According to r2SCAN+rVV10, the reaction Ga(C2H5)3(g) → Ga(C2H5)2* + C2H5* (dissociative adsorption; Ga(C2H5)2 goes to the N atom and C2H5 to the Al atom) at two bonded surface atoms (bare Al and bare N) on pristine (11-20) facet of AlN (in-plane supercell area of 1.07 nm²) has a d_Ga–N (newly formed bond, final state) of 1.89 Å and a d_C–Al (newly formed bond, final state) of 2.03 Å.
At the r2SCAN+rVV10 level, the reaction Ga(CH3)3(g) → Ga(CH3)2* + CH3* (dissociative adsorption; Ga(CH3)2 goes to the N atom and CH3 to the B atom) at two bonded surface atoms (bare B and bare N) on unpassivated clean GaN(10-10) surface (A = 1.32 nm² per surface cell) shows a d_Ga-N (new bond, final state) of 1.94 Å and a d_C-B (new bond, final state) of 1.62 Å.